Calculated properties

Pb2ZrHfO6 (P4mm, no. 99) / DFT (LDA) / hole mass (harmonic mean over directions) 0.538 m_e
Cs3Ag2I (P4/mmm, no. 123), uniaxial [100] strain of +1.5% / DFT-PBEsol / calculated smallest direct gap 0.841 eV
Ti9Al3C2N (P-3m1, no. 164) / DFT-r2SCAN / calculated band gap 0.0 eV
SnGe5SeTe5 (Cm, no. 8), uniaxial [001] strain of -3% / DFT-r2SCAN (remark: doubtful: the gap is so narrow that the bands may be inverted) / hole mass (harmonic mean over directions) 0.185 m_e
Mn3Fe7Co2Pd2 (P4mm) / SevenNet-l3i5 (machine-learned potential) / volume 12 Å³/atom
Kr (Fm-3m), at 6 GPa / HISS / calculated smallest direct gap 9.768 eV / median energy of the optical transitions 14.56 eV [experiment: Kr (solid, Fm-3m) at ambient pressure: band gap = 11.6 eV (single crystal)]
CoPtNi2 (I-4m2, no. 119) / DFT-HSE06 / calculated band gap 0.0 eV
C2F6Se (P2_1/m, no. 11) / rev-vdW-DF2 (remark: doubtful: two programs disagree under rev-vdW-DF2) / volume 14 Å³/atom